First-principles data

r²SCAN gives the (2 1 1) facet of Mo3P7 (space group Im-3m) an electron work function of 5.0 eV.

r²SCAN predicts that the (0 0 1) facet of CaSmSi2 (space group Pmmn) has an electron work function of 2.0 eV.

r²SCAN gives the (101) surface of La2ON (space group I41/amd) an electron work function of 2.3 eV.

r2SCAN+rVV10 gives the (11-20) facet of La3TiSb5 (space group P63/mcm) an electron work function of 3.4 eV.

r²SCAN gives the (10-10) facet of La3Mg3Ni2Zn (space group P-62m) (no spin) an electron work function of 2.5 eV.

r2SCAN+rVV10 predicts that the (1 0 0) facet of Ba13Pd2Pt5 (space group C2/m) has an electron work function of 2.5 eV.

GGA-PBE gives the (10-17) facet of Th2CN (space group R-3m) an electron work function of 2.2 eV.

GGA-PBE predicts that the (0 0 1) facet of BaCa2Mg3Si3 (space group P4/nmm) has an electron work function of 1.6 eV.

r²SCAN predicts that the (1 1 1) facet of CsCl-type ScMg has an electron work function of 3.2 eV.

r²SCAN gives the (10-12) facet of AcPtP (space group P63/mmc) an electron work function of 3.1 eV.

r2SCAN+rVV10 predicts that the (2 1 1) facet of spinel MgRh2O4 has an electron work function of 5.3 eV.

r²SCAN predicts that the (1 1 2) facet of Pt2CuGa (space group P4/mmm) has an electron work function of 4.8 eV.

r²SCAN gives the (001) surface of Pb5Sn4Te10 (space group C2/m) an electron work function of 5.3 eV.

r²SCAN gives the (0001) surface of HgTiTe2 (space group P63/mmc) (another cut) an electron work function of 5.0 eV.

r2SCAN+rVV10 gives the (0001) facet of TlSn2As2 (space group R-3m) (another cut) an electron work function of 4.7 eV.

r²SCAN predicts that the (0 1 2) facet of WCoP (space group Pnma) (no spin) has an electron work function of 4.5 eV.